DFT results

ZnO in P3m1 was studied in DFT-r2SCAN, where its computed smallest direct gap equals 1.183 eV. As measured, ZnO (P63mc) has a band gap of 3.2 eV (bulk).
GeSe2 in P4_12_12 (strained +4.5% in shear between [100] and [001]) was studied in PET-OMat-S+D3(BJ) (machine-learned potential), where its energy relative to the unstrained cell equals 4.243 meV/atom and its shear stress equals 1.168 GPa.